Simulation summary

## CuAlSe2 (No. 25)
DFT (LDA) results
remark: doubtful: it includes the strain energy of another functional's geometry
energy relative to the I-42d order: 9.800 meV/atom

## ZnGeP2 (No. 39)
sX-LDA results
remark: doubtful: it includes the strain energy of another functional's geometry
energy relative to the I-42d order: 37.00 meV/atom

## Ga2SiSe (Pmm2)
DFT (PBEsol) results
energy relative to the I-42d order: 15.56 meV/atom

## AgAlS2 (No. 40)
DFT (LDA) results
remark: doubtful: it includes the strain energy of another functional's geometry
energy relative to the I-42d order: 99.29 meV/atom